## a 5-layer stack of MoSe2 in AbA CaC BcB CaC AbA stacking, sites lettered from the bottom, anions in capitals
LDA results
remark: not checked against measurements
interlayer spacing between layers 1 and 2 from the bottom (nearest atomic planes): 3.040 Å
interlayer spacing between layers 2 and 3 from the bottom (nearest atomic planes): 3.049 Å
interlayer spacing between layers 3 and 4 from the bottom (nearest atomic planes): 3.049 Å
interlayer spacing between layers 4 and 5 from the bottom (nearest atomic planes): 3.040 Å